Calculated properties

Within r²SCAN+rVV10, a Cl atom (in ClGe; bonded to Ge) of reacted GeCl4 (split into ClGe (on Ru) and 3 × Cl (on Ru)) on bare Ru(0001) (coverage 0.99 per nm²) (remark: other products may be lower) is found to have a bond length Cl-Ge of 2.15 Å and a height above the adsorbate-free surface's top heavy atom of 4.0 Å.